Computed values

1. Sr6N2BiAs (#225), at the lattice parameters of Sr6N2BiSb: mBJ CBM effective mass 0.31 m₀
2. alpha-caesium lead bromide, uniaxial [110] strain of +1%, laterally clamped: LDA (remark: doubtful: the result may have an error that comes from the set-up or the analysis) CBM effective mass 0.19 m₀
3. Hg2Mg3Se4Te (#44): PBEsol CBM effective mass 0.08 m₀
4. RbTlSc2Te4 (#187): HSEsol CBM effective mass 0.57 m₀